thermal ALD of Ir on Ir(111) from Ir(EtCp)(cod), then O2, then NH3, doses: 10 Pa for 2 s then 100 Pa for 10 s then 100 Pa for 10 s, with 5 s purges, cod: 1,5-cyclooctadiene by a mean-field microkinetic model on optB88-vdW//rev-vdW-DF2 (worse than guessing on published processes) (remark: this model missed its lab check; the model has no sink for the precursor's carbon, so any that stays limits growth; no growth of Ir, with solid C favoured; that may be false, as this functional puts deposition too far uphill; not yet steady) → net Ir gain per ALD cycle at a substrate temperature of 100 °C 0.00 atoms/nm²
AB-type thermal ALD of IrSi (A = IrCp(C2H4)2, B = SiH2Cl2) on Si-terminated IrSi(011) (cell axes b < a < c), doses: 10 Pa for 2 s then 100 Pa for 10 s, with 5 s purges by a mean-field microkinetic model on rev-vdW-DF2 (worse than guessing on published processes) (remark: this model missed its lab check; growth from the precursor alone may be false; the model has no sink for the precursor's carbon, so any that stays limits growth; some by-products' volatility is assumed; self-limited growth, with solid C favoured) → net Ir gain per ALD cycle at a substrate temperature of 300 °C 1.4 atoms/nm², net Si gain per ALD cycle at a substrate temperature of 300 °C 1.5 atoms/nm²